transition-state theory on RPBE with PBEsol's prefactor run on a single Zr adatom at a B step (with a triangular microfacet) of Pd(111) (remark: the same calculation in r2SCAN+rVV10 missed its lab check on barriers; the search for paths was incomplete; the adatom is metastable, as it's lower once it enters or rearranges the surface; a saddle lies slightly off the traced path; the slab's magnetism may be an artefact) finished: hopping rate per path along the step edge, at its foot, at 25 °C = 2.3e+07 s⁻¹, hopping rate per path along the step edge, at its foot, at 100 °C = 2.3e+08 s⁻¹, hopping rate per path along the step edge, at its foot, at 250 °C = 3.1e+09 s⁻¹, hopping rate per path along the step edge, at its foot, at 400 °C = 1.3e+10 s⁻¹
transition-state theory on RPBE run on Mo/Co(0001) (single adatom, B step, triangular microfacet) (remark: the same calculation in r2SCAN+rVV10 missed its lab check on barriers; the search for paths was incomplete; a saddle lies slightly off the traced path) finished: hopping rate per path along the step edge, at its foot, at 25 °C = 1.4e+07 s⁻¹, hopping rate per path along the step edge, at its foot, at 100 °C = 1.5e+08 s⁻¹, hopping rate per path along the step edge, at its foot, at 250 °C = 2.1e+09 s⁻¹, hopping rate per path along the step edge, at its foot, at 400 °C = 9.4e+09 s⁻¹
transition-state theory on PBEsol with r2SCAN+rVV10's prefactor run on isolated Fe adatom on Cu(111) at an A step (square microfacet) (remark: the same calculation in r2SCAN+rVV10 missed its lab check on barriers) finished: hopping rate per path along the step edge, at its foot, at 25 °C = 5.2e+06 s⁻¹, hopping rate per path along the step edge, at its foot, at 100 °C = 7.4e+07 s⁻¹, hopping rate per path along the step edge, at its foot, at 250 °C = 1.6e+09 s⁻¹, hopping rate per path along the step edge, at its foot, at 400 °C = 8.4e+09 s⁻¹
transition-state theory on r2SCAN+rVV10 run on single Pt adatom at a close-packed step of Au(100) (remark: this method missed its lab check on barriers; the search for paths was incomplete; the adatom is metastable, as it's lower once it enters or rearranges the surface; a saddle lies slightly off the traced path) finished: hopping rate per path along the step edge, at its foot, at 25 °C = 10 s⁻¹, hopping rate per path along the step edge, at its foot, at 100 °C = 2100 s⁻¹, hopping rate per path along the step edge, at its foot, at 250 °C = 900000 s⁻¹, hopping rate per path along the step edge, at its foot, at 400 °C = 2.6e+07 s⁻¹